Zr3S3Se2Te in #156, biaxial ε∥ = -1.6%, (0001) plane by r2SCAN+D3(BJ) -> DOS within ~0.2 eV of EF 0.179 states/eV per atom, strain-induced change in total energy 5.084 meV atom⁻¹, avg. in-plane stress (+ = tension) -2.041 GPa
Hf2VMo2 in R-3m by r2SCAN+SOC -> DOS within ~0.2 eV of EF 1.011 states/eV per atom